Calculated properties

Compound & Theory & Remark & Formation energy (against Al(C2H5)2Cp(g)) [eV] & Formation energy referenced to solid Al and gas-phase CH$_4$ and H$_2$ [eV] \\
\hline
Al(C2H5)2Cp adsorbed on Al-terminated D023-ZrAl3(110) & RPBE//rev-vdW-DF2 & the same calculation in rev-vdW-DF2 missed its lab check; some starts fell apart, so it may be short-lived & 0.16 & 9.91 \\